Cu(100) with a c(2×2) Cl overlayer at half-monolayer coverage in fourfold hollows, reaction Ru(tmm)(CO)3 → Ru(tmm)(CO)2* + CO* (and then CO leaves to the gas; Ru(tmm)(CO)3 = tricarbonyl(trimethylenemethane)ruthenium), A = 1.01 nm² per cell; r2SCAN+rVV10; d_TS(Ru–C) of the bond cleaved in the reaction 2.95 Å; lower bound on the imaginary frequency of the transition state 70 cm-1; zero-point vibrational energy (ZPVE) correction to the transition-state energy vs separated reactants -0.02 eV
clean TiN(100), reaction AlH3(NMe3) → AlH3* + NMe3* (AlH3(NMe3) = trihydrido(trimethylamine)aluminium) at a full inhibitor layer of butanethiol (bound by BuSH → C4H9S* + ½ H2; 5.6 per nm²), 1.78 nm² periodic slab, gas held at 10 Pa; transition-state theory on rev-vdW-DF2//r2SCAN+rVV10 (remark: not checked against measurements; from a constrained structure, not a true saddle; the inhibitors move aside, over an unknown barrier; the reference layer relaxed to a lower form; with estimated vibrations); log10(k/s⁻¹) from the adsorbed state at 250 °C -33.8
α-cristobalite SiO2(101) with 4.9 single silanols per nm², MoCl5 adsorbed on a full inhibitor layer of (dimethylamino)trimethylsilane (bound by SiMe3(NMe2) + H* → SiC3H9* + C2H7N; 2.5 per nm²), less one molecule per cell,, 1.63 nm² cell, gas at 10 Pa; transition-state theory on rev-vdW-DF2//r2SCAN+rVV10 (remark: not checked against measurements; with estimated vibrations); log10 of the fractional coverage of physisorbed or chemisorbed intact molecules in equilibrium with the gas at 400 °C, not counting reactions -8.4
bare Ru(0001) slab, reaction [C2H5O]* + Ru(PhEt)(Et-chd) → [C2H5O]Ru(PhEt)* + Et-chd (Ru(PhEt)(Et-chd) = (1-ethyl-1,4-cyclohexadiene)(ethylbenzene)ruthenium) at a full inhibitor layer of ethanol (bound by EtOH → C2H5O* + ½ H2; 5.7 per nm²), 1.57 nm² periodic slab, gas held at 10 Pa; transition-state theory on r2SCAN+rVV10 (remark: not checked against measurements; from a constrained structure, not a true saddle; the products lie above the transition state; with estimated vibrations); base-10 logarithm of the reactive sticking coefficient, 250 °C -23.1
bare W(110) slab, reaction AlEt3 → AlEt2* + Et* (AlEt3 = triethylaluminium) at a full inhibitor layer of aniline (bound by aniline → C6H6N* + ½ H2; 2.7 per nm²), less one molecule per cell,, 1.48 nm² periodic slab, gas held at 10 Pa; transition-state theory on rev-vdW-DF2//r2SCAN+rVV10 (remark: not checked against measurements; with estimated vibrations); E_a(from adsorbed state, 250 °C) in the Arrhenius rate law 0.37 eV; log10(k/s⁻¹) from the adsorbed state at 250 °C 9.5; log10(k_rev/s⁻¹) at 250 °C 7.3; log10 of forward reaction events per site per second at 250 °C, disregarding the reverse reaction 4.3
a-HfO2 with a surface OH coverage of 6.7 per nm², full inhibitor layer of p-toluidine (bound by toluidine + OH* → C7H8N* + H2O), lateral cell area 1.19 nm², 4.2 molecules per square nanometre; r2SCAN+rVV10 (remark: one patch of a glass that a learned potential made; the full layer is unfavourable at 200 °C and 100 Pa); mean interatomic distance of the N-Hf bonds to the surface 2.26 Å; mean interatomic distance of the C-Hf bonds to the surface 2.74 Å; mean charge of a molecule's largest adsorbed fragment from Bader analysis -0.65 e; inhibitor-induced change in the dipole moment of the cell, relative to the uninhibited surface, positive if its positive end points away from the surface -0.02 e Å